DFT results

| Compound | Symmetry | Case | Theory | Shortest Cl-V distance [Å] | Distance of Cl from the nearest ideal C site (a vacated one) [Å] |
|---|---|---|---|---|---|
| Al1 C1 V2 | P6₃/mmc | migration of the Cl interstitial, transition state (highest barrier) for 3D diffusion, Cl surrounded by 6 V, host C off its lattice positions | r2SCAN | 2.16 | 0.07 |